Calculated properties

| formula | symmetry | case | functional | WF [eV] |
|---|---|---|---|---|
| PdSi$_{2}$Ti(010) slab | P2$_{1}$/m, No. 11 | 3.5 Å slab | PW91 | 4.39 |
| rock-salt lutetium monoselenide(110) slab | - | 11.9 Å slab | PBE | 3.30 |